{"compound": "YNb4Se8", "space_group": "P6_3/mmc", "method": "r2SCAN+rVV10", "volume [A^3/atom]": 22.9}
{"compound": "Mg4CdTe5", "space_group": "I-4", "method": "r2SCAN meta-GGA", "volume [A^3/atom]": 34.0}
{"compound": "LaNb3O9", "space_group": "C2/m", "method": "DFT (PBEsol)", "volume [A^3/atom]": 12.0}
{"compound": "Na4Al3Ge3O12(NO2)", "space_group": "P-4", "method": "r2SCAN meta-GGA", "volume [A^3/atom]": 14.8}